polar o-HfO2 with 6.25% of the cations replaced by Al and 1.56% of the O sites left vacant as compensation, polar-phase (001) in-plane lattice, ε∥ = +1%, this phase in its lowest-energy epitaxial orientation, single quasirandom Hf30Al2O63 supercell
functional: LDA
remark: not checked against measurements
ΔE vs. polar Pca21 film: -4.9 meV per formula unit

Sr-doped, O-deficient tetragonal ZrO2 (P42/nmc) with Sr on 3.12% of cation sites and compensating vacancies on 1.56% of O sites, polar-phase (111) in-plane lattice, ε∥ = 0%, this phase in its lowest-energy epitaxial orientation, single quasirandom Zr31SrO63 supercell
functional: r²SCAN+rVV10
remark: this method missed its lab check
ΔE vs. polar Pca21 film: 18.5 meV per formula unit

Ca-doped monoclinic HfO2 (P21/c) with Ca on 3.12% of cation sites and charge-compensating vacancies on 1.56% of O sites, polar-phase (001) in-plane lattice, ε∥ = -1%, this phase in its lowest-energy epitaxial orientation, single quasirandom Hf31CaO63 supercell
functional: GGA-PBEsol
remark: not checked against measurements
ΔE vs. polar Pca21 film: -43.7 meV per formula unit

tetragonal (P42/nmc) ZrO2 with Ca on 3.12% of the cation sites and compensating vacancies on 1.56% of the O sites, clamped to the polar phase's (001) plane at 0% biaxial strain, in its own lowest orientation, one quasi-random Zr31CaO63 cell
functional: GGA-PBEsol
remark: the same calculation in r2SCAN+rVV10 missed its lab check
ΔE vs. polar Pca21 film: 22.0 meV per formula unit

antipolar o-ZrO2 (Pbca) with 6.25% Gd cation substitution compensated by 1.56% vacancies on the O sublattice, polar-phase (001) in-plane lattice, ε∥ = +1%, this phase in its lowest-energy epitaxial orientation, single quasirandom Zr30Gd2O63 supercell
functional: GGA-PBEsol
remark: not checked against measurements
ΔE vs. polar Pca21 film: -9.2 meV per formula unit

Hf0.5Zr0.5O2 in the centrosymmetric, antipolar orthorhombic Pbca structure, polar-phase (001) in-plane lattice, ε∥ = 0%, this phase in its lowest-energy epitaxial orientation, single quasirandom Hf16Zr16O64 supercell
functional: r²SCAN
remark: not checked against measurements
ΔE vs. polar Pca21 film: -11.7 meV per formula unit

polar o-HfO2 with 3.12% of the cations replaced by Ba and 1.56% of the O sites left vacant as compensation, polar-phase (001) in-plane lattice, ε∥ = 0%, this phase in its lowest-energy epitaxial orientation, single quasirandom Hf31BaO63 supercell
functional: LDA
remark: not checked against measurements
ΔE vs. polar Pca21 film: 0.0 meV per formula unit

antipolar orthorhombic (Pbca) Hf0.5Zr0.5O2 with Ce on 6.25% of the cation sites, clamped to the polar phase's (111) plane at +3% biaxial strain, in its own lowest orientation, one quasi-random Hf15Zr15Ce2O64 cell
functional: LDA
remark: not checked against measurements
ΔE vs. polar Pca21 film: -5.3 meV per formula unit

polar o-HfO2 with 3.12% of the cations replaced by Sr and 1.56% of the O sites left vacant as compensation, polar-phase (111) in-plane lattice, ε∥ = -1%, this phase in its lowest-energy epitaxial orientation, single quasirandom Hf31SrO63 supercell
functional: r²SCAN+rVV10
remark: not checked against measurements
ΔE vs. polar Pca21 film: 0.0 meV per formula unit

germanium-doped ZrO2 in the polar Pca2_1 phase, Ge on 6.25% of cation sites, polar-phase (001) in-plane lattice, ε∥ = -3%, this phase in its lowest-energy epitaxial orientation, single quasirandom Zr30Ge2O64 supercell
functional: r²SCAN+rVV10
remark: not checked against measurements
ΔE vs. polar Pca21 film: -52.0 meV per formula unit

monoclinic (P21/c) Hf0.5Zr0.5O2 with Ge on 6.25% of the cation sites, clamped to the polar phase's (001) plane at +1% biaxial strain, in its own lowest orientation, one quasi-random Hf15Zr15Ge2O64 cell
functional: GGA-PBEsol
remark: not checked against measurements
ΔE vs. polar Pca21 film: -51.2 meV per formula unit

Ti-doped m-ZrO2 (P21/c), 6.25 cat% Ti, polar-phase (001) in-plane lattice, ε∥ = -2%, this phase in its lowest-energy epitaxial orientation, single quasirandom Zr30Ti2O64 supercell
functional: r²SCAN+rVV10
remark: not checked against measurements
ΔE vs. polar Pca21 film: -31.2 meV per formula unit

cerium-doped ZrO2 in the polar Pca2_1 phase, Ce on 6.25% of cation sites, polar-phase (001) in-plane lattice, ε∥ = -3%, this phase in its lowest-energy epitaxial orientation, single quasirandom Zr30Ce2O64 supercell
functional: GGA-PBEsol
remark: not checked against measurements
ΔE vs. polar Pca21 film: -59.0 meV per formula unit

monoclinic (P21/c) Hf0.5Zr0.5O2 with Ti on 6.25% of the cation sites, clamped to the polar phase's (001) plane at +2% biaxial strain, in its own lowest orientation, one quasi-random Hf15Zr15Ti2O64 cell
functional: r²SCAN
remark: not checked against measurements
ΔE vs. polar Pca21 film: -84.1 meV per formula unit

polar o-Hf0.5Zr0.5O2 with 3.12% of the cations replaced by Ca and 1.56% of the O sites left vacant as compensation, polar-phase (001) in-plane lattice, ε∥ = -3%, this phase in its lowest-energy epitaxial orientation, single quasirandom Zr16Hf15CaO63 supercell
functional: r²SCAN+rVV10
remark: not checked against measurements
ΔE vs. polar Pca21 film: -62.6 meV per formula unit

Gd-doped, O-deficient tetragonal Hf0.5Zr0.5O2 (P42/nmc) with Gd on 6.25% of cation sites and compensating vacancies on 1.56% of O sites, polar-phase (001) in-plane lattice, ε∥ = 0%, this phase in its lowest-energy epitaxial orientation, single quasirandom Hf15Zr15Gd2O63 supercell
functional: HSE06 on r²SCAN+rVV10 geometries
remark: the same calculation in r2SCAN+rVV10 missed its lab check
ΔE vs. polar Pca21 film: 26.4 meV per formula unit

Y-doped, O-deficient tetragonal Hf0.5Zr0.5O2 (P42/nmc) with Y on 6.25% of cation sites and compensating vacancies on 1.56% of O sites, polar-phase (111) in-plane lattice, ε∥ = -1%, this phase in its lowest-energy epitaxial orientation, single quasirandom Hf15Zr15Y2O63 supercell
functional: r²SCAN
remark: the same calculation in r2SCAN+rVV10 missed its lab check
ΔE vs. polar Pca21 film: 18.9 meV per formula unit

Ce-doped antipolar orthorhombic Pbca HfO2 with 6.25% of the cation sites occupied by Ce, polar-phase (111) in-plane lattice, ε∥ = +1%, this phase in its lowest-energy epitaxial orientation, single quasirandom Hf30Ce2O64 supercell
functional: r²SCAN
remark: not checked against measurements
ΔE vs. polar Pca21 film: -8.2 meV per formula unit

Hf0.5Zr0.5O2, orthorhombic Pbca, antipolar, V_O site fraction 1.56%, uncompensated, polar-phase (001) in-plane lattice, ε∥ = -2%, this phase in its lowest-energy epitaxial orientation, single quasirandom Hf16Zr16O63 supercell
functional: r²SCAN+rVV10
remark: not checked against measurements
ΔE vs. polar Pca21 film: -46.5 meV per formula unit

monoclinic polymorph of HfO2 (space group P21/c), on a (001) polar-phase template at +3% epitaxial strain, each phase in its own minimum-energy orientation
functional: GGA-PBEsol
remark: not checked against measurements
ΔE vs. polar Pca21 film: -127.6 meV per formula unit

polar o-ZrO2 with 6.25% of the cations replaced by Y and 1.56% of the O sites left vacant as compensation, polar-phase (111) in-plane lattice, ε∥ = -2%, this phase in its lowest-energy epitaxial orientation, single quasirandom Zr30Y2O63 supercell
functional: r²SCAN+rVV10
remark: not checked against measurements
ΔE vs. polar Pca21 film: -0.6 meV per formula unit

HfO2 in the orthorhombic Pbcn structure with 6.25% Si substitution on the cation sublattice, polar-phase (001) in-plane lattice, ε∥ = -1%, this phase in its lowest-energy epitaxial orientation, single quasirandom Hf30Si2O64 supercell
functional: r²SCAN
remark: not checked against measurements
ΔE vs. polar Pca21 film: 7.4 meV per formula unit

Sc-doped, O-deficient tetragonal ZrO2 (P42/nmc) with Sc on 6.25% of cation sites and compensating vacancies on 1.56% of O sites, polar-phase (111) in-plane lattice, ε∥ = 0%, this phase in its lowest-energy epitaxial orientation, single quasirandom Zr30Sc2O63 supercell
functional: GGA-PBEsol
remark: the same calculation in r2SCAN+rVV10 missed its lab check
ΔE vs. polar Pca21 film: 11.5 meV per formula unit

Mg-doped monoclinic ZrO2 (P21/c) with Mg on 3.12% of cation sites and charge-compensating vacancies on 1.56% of O sites, polar-phase (001) in-plane lattice, ε∥ = +2%, this phase in its lowest-energy epitaxial orientation, single quasirandom Zr31MgO63 supercell
functional: HSE06 on r²SCAN+rVV10 geometries
remark: not checked against measurements
ΔE vs. polar Pca21 film: -96.2 meV per formula unit